First-principles data

formula, space group, system, functional, remark, "calculated direct gap Eg,dir [eV]", experiment
ordered BaZr₀.₅Ti₀.₅O₃, Amm2, -, DFT (PBEsol), -, 3.071, -
ThCs₂F₆, P6̄2m, -, hybrid DFT (HSE06), -, 8.692, -
MgZn3Se4, Pmm2, -, HSE06@PBE, -, 2.395, -
MgPbSSe, P3m1, -, HSE06@PBE, -, 0.622, -
SnSeTe, -, ultrathin sheet, PW91, doubtful: the gap is so narrow that the bands may be crossed or inverted, 0.225, -
MgZn5O6, P-3m1, -2% uniaxial strain along [11-20], PBEsol0, -, 3.439, -
defect chalcopyrite In₂ZnSe₄, -, -, HSE06@PBE, -, 1.800, "smallest direct gap 1.82 eV (thiogallate, 300 K, optical)"
BaCaF4, P4/mmm, -, GW (G0W0 from PBE), -, 9.514, -
Ge-III, -, -, hybrid DFT (HSE06), -, 1.032, -
monoclinic SnK₂Cl₆, -, under biaxial strain of +1.6% in the (010) plane, HSE06@PBE, -, 4.251, -
ZnSO₄, F4̄3m, -, r²SCANh, -, 5.923, -
ordered W₀.₂₅Mo₀.₇₅Se₀.₅Te₁.₅, P3m1, uniaxial strain ε = +3% along [11̄00], HSE06@PBE, "doubtful: the step to a band edge, which was taken from another method's bands, may not hold here", 1.156, -
ordered In₀.₅Ga₀.₅S₀.₁₂₅Se₀.₈₇₅, P3m1, -, PBE+D3(BJ), -, 0.444, -
TaLuO₄, Cmmm, -, SCAN, -, 3.167, -
ReNbS₄, -, "ultrathin sheet, +1.6% equibiaxial in-plane strain", HSE06@PBE, -, 1.854, -
β-GaS, P6₃/mmc, uniaxial strain ε = +1.5% along [11̄00], HSE06@PBE, -, 2.401, "unstrained GaS (hexagonal, P63/mmc): smallest direct gap 3.05 eV"
ZnAl2O4 spinel, Fd-3m, -, HSE06@PBE, -, 5.994, -
HfGe3O8, Pmmm, -, SCAN, -, 1.519, -
InBN2, P3m1, -, GW (G0W0 from PBE), -, 0.895, -
ordered GaP₀.₅As₀.₅, Pmn2₁, -, DFT (PBEsol), -, 1.041, "GaP0.5As0.5 (alloy, F-43m): smallest direct gap 2.04 eV (polycrystal, 1e+17 carriers per cm³, 300 K, electroreflectance)"
La4N2Se3, Pnnm, on the lattice of La4N2S3, HSE06@PBE, -, 2.318, -
Si₃P₄, P6₃/m, under 1 GPa, HSE06+D3(BJ), -, 0.631, -
ordered Ta₀.₅Nb₀.₅SbO₅, Pm, -, HSEsol, -, 3.717, -
ordered Ga₀.₇₅Al₀.₂₅P₀.₅As₀.₅, Cm, -, DFT (PBEsol), -, 1.055, -